{"formula": "Au1 Nb1 Ti2", "sg": "#123", "xc": "HSE06", "formation energy [eV/atom]": -0.2}
{"formula": "AgAuAlGaSe4", "sg": "I-4", "xc": "HSE06", "calculated bandgap [eV]": 1.2}
{"formula": "LaInSe3", "sg": "P21/m", "xc": "r²SCAN", "harmonic mean of the directional hole effective masses [m0]": 0.768, "VRH shear modulus G [GPa]": 11.46, "Young's modulus E in the Hill approximation [GPa]": 31.32, "Poisson's ratio νH in the Hill approximation": 0.367, "polycrystalline longitudinal sound velocity [km s⁻¹]": 3.160}
{"formula": "Cs1 Nd1 S2", "sg": "#194", "case": "at p = 3 GPa", "xc": "r²SCAN", "atomic volume [Å³/atom]": 29}
{"formula": "As1 In1 Zr2", "sg": "#160", "xc": "mBEEF", "calculated bandgap [eV]": 0.0}
{"formula": "ordered Cd0.5Zn0.5S", "sg": "#115", "case": "at p = 0.5 GPa", "xc": "optPBE-vdW", "atomic volume [Å³/atom]": 23}
{"formula": "SrLa3Al8", "sg": "P3m1", "xc": "HSE06", "D(E) averaged from about 0.4 eV below to about 0.4 eV above EF [states/eV per atom]": 0.507}
{"formula": "N4 Ta3 W1", "sg": "#187", "xc": "PBEsol", "second-order elastic constant C33 [GPa]": 779.5, "second-order elastic constant C44 [GPa]": 196.8, "Poisson's ratio νH in the Hill approximation": 0.249, "polycrystalline longitudinal sound velocity [km s⁻¹]": 6.577, "isotropic aggregate VS [km s⁻¹]": 3.800, "elastic-constant Debye temperature TD [K]": 573.9}
{"formula": "Co5 Ni1", "sg": "#123", "xc": "HSE06", "calculated bandgap [eV]": 0.0}
{"formula": "EuCuCoP2", "sg": "I-4m2", "xc": "r²SCAN", "D(E) averaged from about 0.2 eV below to about 0.2 eV above EF [states/eV per atom]": 0.777, "spin polarization near EF [%]": 2.74, "VRH shear modulus G [GPa]": 51.61, "Young's modulus E in the Hill approximation [GPa]": 126.2, "second-order elastic constant C11 [GPa]": 207.3, "second-order elastic constant C12 [GPa]": 48.33}
{"formula": "Au1 H3 Sr1", "sg": "#160", "case": "in the unit cell of BaAuH3", "xc": "PBEsol", "calculated bandgap [eV]": 0.9}
{"formula": "K2 Rb1 Sc3 Se6", "sg": "#8", "xc": "PET-MAD-S 1.6+D3(BJ) (machine-learned potential)", "atomic volume [Å³/atom]": 26}